First-principles data

- V_O with NH added, near the amorphous HfO₂/amorphous In₂O₃ interface, depth in a-HfO₂ = 0.0 Å, relative to interface 1: r2SCAN meta-GGA (remark: one site in one model; shallow levels aren't counted; the passivant doesn't stay bonded at the defect; the defect moves or rebonds away from this site; includes a wider rearrangement of the stack; its depth differs with its charge) stable charge state at the a-In₂O₃ VBM 5 e